Formula & Space group & Case & Theory & Remark & Result \\
\hline
Ba₃Hf₂O₇ & I4/mmm & (100) plane strained biaxially by -1.5% & r²SCAN & - & lowest optical phonon at the zone centre (negative if imaginary) 64.65 cm⁻¹; mean electronic relative permittivity 4.186; long-wavelength refractive index (mean over directions) 2.046 \\
BeCd4S5 & I-4 & at 2 GPa & GGA-PBEsol & - & lowest optical phonon at the zone centre (negative if imaginary) 60.56 cm⁻¹; mean electronic relative permittivity 6.207; long-wavelength refractive index (mean over directions) 2.491; birefringence (extraordinary less ordinary index) 0.010 \\
Sr2AuAs & R-3m & - & MACE-MPA-0 (machine-learned potential) & - & lowest optical phonon at the zone centre (negative if imaginary) 53.62 cm⁻¹ \\
KGaO2 & P-3m1 & - & GGA-PBEsol & - & lowest optical phonon at the zone centre (negative if imaginary) 95.75 cm⁻¹; mean electronic relative permittivity 3.744; mean lattice thermal conductivity at 300 K 9.183 W/(m K); lattice thermal conductivity across the c axis at 300 K 9.781 W/(m K); lattice thermal conductivity along the c axis at 300 K 7.988 W/(m K); mean lattice thermal conductivity at 300 K with a single isotope of each element 9.250 W/(m K) \\
Li₂TiN₂ & P-3m1 & - & GGA-PBEsol & - & lowest optical phonon at the zone centre (negative if imaginary) 140.4 cm⁻¹; mean electronic relative permittivity 10.28; long-wavelength refractive index (mean over directions) 3.206 \\
CdPbF6 & R-3 & +3% biaxial strain in the (0001) plane & HSE & doubtful: it relaxed to a cell whose proportions differ from the given one's by over 8% & lowest optical phonon at the zone centre (negative if imaginary) 52.08 cm⁻¹ \\
KIF₆ & R-3 & - & PET-MAD-S 1.6 (machine-learned potential) & - & lowest optical phonon at the zone centre (negative if imaginary) -71.58 cm⁻¹ \\
NbPt2 & Fd-3m & - & SG4 & - & lowest optical phonon at the zone centre (negative if imaginary) -67.26 cm⁻¹ \\
RbNa2SbO4 & I-42m & +3% biaxial strain in the (001) plane & r2SCAN+D3(BJ) & - & lowest optical phonon at the zone centre (negative if imaginary) 100.1 cm⁻¹; mean electronic relative permittivity 2.714; long-wavelength refractive index (mean over directions) 1.647; birefringence (extraordinary less ordinary index) 0.015 \\
Zr₆WPt & I4/mmm & in the Nb₆WPt lattice & HSE & - & lowest optical phonon at the zone centre (negative if imaginary) -68.25 cm⁻¹ \\
CsClF₆ & R-3m & - & GGA-PBEsol & - & lowest optical phonon at the zone centre (negative if imaginary) 34.22 cm⁻¹; mean electronic relative permittivity 2.328; long-wavelength refractive index (mean over directions) 1.526; birefringence (extraordinary less ordinary index) 0.007 \\
Al₃As₂Sb & Imm2 & - & r²SCAN & - & lowest optical phonon at the zone centre (negative if imaginary) 81.54 cm⁻¹; mean lattice thermal conductivity at 300 K 48.89 W/(m K); mean lattice thermal conductivity at 300 K with a single isotope of each element 50.01 W/(m K) \\
Y₂O₂BrI & P4mm & +6.75% shear, axes [110] and [001] & HSE06+D3 & - & lowest optical phonon at the zone centre (negative if imaginary) 54.24 cm⁻¹ \\
Sn4Se3Te & R-3m & - & optB88-vdW & - & lowest optical phonon at the zone centre (negative if imaginary) -53.50 cm⁻¹ \\
SiBr4 & I-42m & at 1 GPa & HSE06+D3 & - & lowest optical phonon at the zone centre (negative if imaginary) 43.47 cm⁻¹ \\
HfIrCu & Cmcm & (010) plane strained biaxially by -1.5% & GGA-PBEsol & - & lowest optical phonon at the zone centre (negative if imaginary) 84.89 cm⁻¹ \\